According to DD-PBE0 on HSE06 geometries, C on O's site next to interstitial H in bixbyite In2O3 (Ia-3) (charge 0, spin 1/2, about C1 symmetry, nucleus: In with 5 O at 2.12 to 2.22 Å, 1 H at 2.21 Å and 1 C at 2.48 Å, 2.48 Å from the atom with the most spin) (remark: this charge is never the stable one) has a CQ(¹¹⁵In) of 199 MHz and a Voronoi spin population of the atom of 0.028 electrons.